- Ag2OsSc8 (C2/m, #12): DFT-r2SCAN energy of formation -0.25 eV per atom
- Ba2NbO4 (I4/mmm): DFT-r2SCAN shear modulus 54 GPa, Young's modulus 142 GPa
- Sr2H2Te(103) slab (I4/mmm, #139): DFT-r2SCAN surface energy 0.45 J/m²
- NiNd8Ag7Cs16Br48 (I4/mmm, #139): HSEsol energy of formation -1.75 eV per atom
- AlKF4 (P21/m, #11): G0W0@r2SCAN calculated band gap by G0W0 12.42 eV
- Dy4Ni3Ge (Pmm2): DFT-r2SCAN bulk modulus 82 GPa
- antiperovskite SnCa3N: DFT-r2SCAN volume 23.3 Å³ per atom
- Zn2BaO3 (Cmc21, #36): the study of doping limits (r2SCAN, against HSE06's band edges) p-type doping limit above the valence-band top 0.43 eV, n-type doping limit below the conduction-band bottom 0.25 eV, lower doping limit 0.25 eV
- Mo13O33(001) slab (C2, #5): DFT-r2SCAN surface energy 0.75 J/m²
- Al2O3 (Cc, #9): r2SCAN+rVV10 energy of formation -3.14 eV per atom [measured: Al2O3 (phase not stated): formation enthalpy -1676 kJ/mol (298.15 K)]
- stibioclaudetite (SbAsO3) (P21/c): the single-layer tool (HSE06, on r2SCAN+D4's structure) band gap of a free layer in HSE06 5.22 eV
- Al5Au2Sr(103) slab (Immm, #71): DFT-r2SCAN surface energy 0.91 J/m²